DFT results

hafnium oxide in Pca21, #29, Si_{Hf}-V_{O}, energetically preferred configuration in each charge state
functional: DD-r2SCAN
remark: its two charges lie on unlike sites or axes; not checked against measurements
(+/0) level relative to the valence band maximum: 4.87 eV
pressure coefficient of ε(+1/0) − E_V: 65 meV/GPa
pressure coefficient of E_C − ε(+1/0): -54 meV/GPa